DFT results

Calculations on gaseous InH3(NH3) (name: amminetrihydridoindium) with ωB97M-V//ωB97X-D3(BJ) (remark: not checked against measurements) yield a first vertical ionization energy of 9.69 eV, an adiabatic ionization energy (AIE) with the cation as a loose complex of fragments of 7.99 eV, an adiabatic electron affinity EA_ad (anion fragments into a weakly bound complex) of 0.01 eV and a vertical detachment energy of the anion (weakly bound fragments) of 1.38 eV.
Calculations on gaseous Cr(CO)2 (name: dicarbonylchromium) with ωB97M-V//ωB97X-D3(BJ) (remark: spin-contaminated) yield a first vertical ionization energy of 5.69 eV and an IP_ad of 5.27 eV.